{"formula": "TaW3Se8", "sg": "Pmm2", "xc": "GFN1-xTB (tight binding)", "electronic density of states near the Fermi level (within about 0.4 eV) [states/eV per atom]": 0.290}
{"formula": "ordered NiP0.5As0.5(11-20)", "sg": "P-6m2", "case": "3.5 Å film", "xc": "PBEsol", "electron work function [eV]": 4.81}
{"formula": "C14 HfCr2(10-10)", "case": "4.3 Å film", "xc": "PBEsol", "electron work function [eV]": 3.64}
{"formula": "HfMnGe(10-10)", "sg": "P-62m", "case": "17.0 Å film", "xc": "r²SCAN", "remark": "doubtful: it includes the strain energy of another functional's geometry", "specific surface energy [J/m²]": 2.43}
{"formula": "MgPbF4", "sg": "P4/mmm", "xc": "PBEsol", "lattice parameter a [Å]": 3.752, "lattice constant c [Å]": 5.703, "ρ_calc [g/cc]": 6.362, "mean nearest-neighbour distance [Å]": 2.278, "average distance d_avg from Pb to the 8 nearest atoms [Å]": 2.488}
{"formula": "Ga2AlN3(11-20)", "sg": "P3m1", "case": "8.0 Å film", "xc": "r²SCAN+rVV10", "IP [eV]": 5.85}
{"formula": "TiSi(010)", "sg": "Cmmm", "case": "6.2 Å film", "xc": "PET-OMat-S (machine-learned potential)", "specific surface energy [J/m²]": 1.02}
{"formula": "Cd3SSe2", "sg": "Cm", "case": "neutral point defect V(Cd) (site 1 of 6), 36-atom cell", "xc": "r²SCAN", "remark": "doubtful: the moment doesn't fit the electron count, so bands are partly filled on this k-mesh", "calculated widest band gap in the vicinity of the Fermi level [eV]": 1.215, "calculated E_gap (HOMO-LUMO) [eV]": 0.000}
{"formula": "Sc3In3Ga2BAl3N12", "sg": "P3", "xc": "PET-OMat-S (machine-learned potential)", "v_t (polycrystal) [km/s]": 3.813, "Debye temperature from elastic constants [K]": 545.6}
{"formula": "CoNi3Si4", "sg": "Pm", "xc": "PBEsol", "lattice parameter a [Å]": 5.140, "unit-cell edge length b [Å]": 3.241, "lattice constant c [Å]": 5.624}
{"formula": "ordered TiSi0.5Ge0.5", "sg": "C2/m", "case": "point defect Sb(Si), 1 in 7", "xc": "r²SCAN", "lattice parameter a [Å]": 5.853, "unit-cell edge length b [Å]": 7.522, "lattice constant c [Å]": 2.930, "average of the 12 shortest interatomic distances from the doping site [Å]": 2.949, "ΔV/V (per-atom volumes) [%]": 3.217}
{"formula": "rock-salt CdS", "xc": "LDA", "incompressibility [GPa]": 101, "measured": "CdS (P63mc): bulk modulus 62 GPa"}
{"formula": "In3GaAl2N6", "sg": "Cm", "xc": "r²SCAN", "average distance d_avg from Al to the 4 nearest atoms [Å]": 1.916}
{"formula": "ilmenite CdTiO3(10-11)", "case": "13.0 Å film", "xc": "r²SCAN", "IP [eV]": 6.43}
{"formula": "wurtzite AlP", "sg": "P63mc", "case": "(10-10) surface, 13.4 Å film", "xc": "PBEsol+D3", "calculated minimum vertical band gap [eV]": 1.859, "measured": "bulk AlP (phase not stated): smallest direct gap 3.62 eV (77 K)"}
{"formula": "α-cristobalite-like CO2", "sg": "P41212", "case": "neutral C vacancy, 24-atom cell", "xc": "r²SCAN", "average outward displacement of the defect's nearest neighbors [Å]": 0.097, "largest displacement of a host atom [Å]": 0.136}